optB88-vdW predicts that Cd2SeTe (space group P3m1) has a V/N of 33 Å3/atom.
rSCAN predicts that Rb3KS2 (space group P-4m2) has a conduction-band effective mass of 0.35 m_0.